DFT results

Calculations on CaSrO₄ in C2/m (under 12 GPa) with TASK (remark: doubtful) yield a hole effective mass (harmonic mean over directions) of 2.135 mₑ.

Calculations on ZrRuSi in P-62m (+3.6% shear strain between [1-100] and [0001]) with LDA yield a DOS near EF (about ±0.2 eV) of 0.474 states/eV per atom.

With PBEsol, we obtain for SrCu₂GeS₄ in I-42m (lattice fixed to that of CaCu₂GeS₄) a median energy of optical excitations of 4.540 eV.

With HSE06+D3, we obtain for NbNO₂F₆ in C2/m (under 1 GPa) a computed lowest direct band-gap energy E_dir of 6.098 eV.

With SevenNet-l3i5 (machine-learned potential), we obtain for Ga₅Al₃As₈ in R3m (R3m ordering, 38% unlike pairs) a heat of formation of -0.4 eV atom⁻¹.

With r²SCAN, we obtain for HfPdCoGa in F-43m a density of 11.31 g/cm3, an avg. NN distance rNN of 2.702 Å, a lattice parameter along the a axis of 6.239 Å and an average distance from the Co site to its 8 nearest neighbors of 2.702 Å.

With HSE06, we obtain for Mo₃Pt₄Co in Cmm2 (remark: without LO-TO splitting) a top zone-centre optical mode of 237 cm⁻¹.

With LDA, we obtain for ZnCN2 in P63/mmc (remark: doubtful: it includes the strain energy of another functional's geometry) a heat of formation of -0.3 eV atom⁻¹.